Computed values

crystal & space group & method & remark & bulk modulus [GPa] \\
\hline
HfCu4Au & F-43m & DFT (PBEsol) & - & 178 \\
Sn5C3 & I-42m & DFT (PBEsol) & - & 93 \\
TaVSiC3 & P3m1 & PET-OMat-S (machine-learned potential) & - & 195 \\
Y2Ni2GeSi & P-6m2 & DFT (PBEsol) & - & 103 \\
SrLaIr & Cmcm & DFT (PBEsol) & - & 38 \\
V2AgGa & P4/mmm & MACE-MPA-0 (machine-learned potential) & - & 141 \\
RuAg & P4/mmm & DFT (PBEsol) & - & 206 \\
AgZn2Al & Pmmn & DFT (PBEsol) & - & 98 \\
Hg4STe3 & R3m & Stillinger-Weber (force field) & - & 47 \\
CdPb2SnTe4 & P2/m & PET-MAD-S 1.6 (machine-learned potential) & - & 41 \\
CdAl4As4S & R3m & r2SCAN meta-GGA & - & 73 \\
SrLuCo4Ge4 & Cmmm & DFT (PBEsol) & - & 122 \\
La4Au3Li & P4/mmm & DFT (PBEsol) & - & 48 \\
La2GaFeO6 & R-3 & PET-OMat-S (machine-learned potential) & not the ground state & 156 \\
Sr4SnSe5 & R-3m & DFT (PBEsol) & - & 47 \\
Cr5MoSi2 & P-4m2 & MACE-MPA-0 (machine-learned potential) & - & 256 \\